{"formula": "In2Ga3AlN6", "sg": "P3m1", "xc": "DFT-PBE", "me* [m0]": 0.10}
{"formula": "YScGa₄N₆", "sg": "Cm", "case": "-2.4% (001) biaxial strain", "xc": "GLLB-SC", "me* [m0]": 0.39}
{"formula": "Ag₂ClI", "sg": "R3̄m", "xc": "DFT-PBE", "me* [m0]": 0.20}
{"formula": "Mo4SSe7", "sg": "P3m1", "case": "-1% biaxial strain in the (0001) plane", "xc": "r2SCAN+D3(BJ)", "remark": "doubtful", "me* [m0]": 0.62}
{"formula": "WMoSe₄", "sg": "P6̄m2", "case": "biaxially strained by +1.5% in the (0001) plane, cell otherwise fixed", "xc": "PBE+D3(BJ)", "me* [m0]": 0.56}
{"formula": "LiScF₄", "sg": "R3̄m", "xc": "DFT-PBE", "remark": "doubtful", "me* [m0]": 8.27}
{"formula": "KBSi2O6", "sg": "P212121", "case": "at 3 GPa", "xc": "DFT-PBEsol", "me* [m0]": 0.51}
{"formula": "rhombohedral SbI₃", "xc": "GLLB-SC", "remark": "doubtful", "me* [m0]": 0.58}
{"formula": "Mo₄SSe₅Te₂", "sg": "Pm", "case": "uniaxial strain ε = -0.75% along [010]", "xc": "PBE+D3(BJ)", "remark": "doubtful", "me* [m0]": 0.55}
{"formula": "InGa3Se4", "sg": "P3m1", "xc": "PBE+D3(BJ)", "me* [m0]": 0.09}
{"formula": "Sr₃Ti₂SnO₉", "sg": "P4/mmm", "xc": "DFT-r2SCAN", "me* [m0]": 0.67}
{"formula": "Sn₂BiTaO₆", "sg": "Fm3̄m", "xc": "DFT (LDA)", "me* [m0]": 0.30}